- LaInSe2 [#166]: HSE theoretical band gap 1.66 eV
- CoAg2Cu3 [#164], (11-20) surface plane, d_slab = 8.0 Å: GAM theoretical band gap 0.00 eV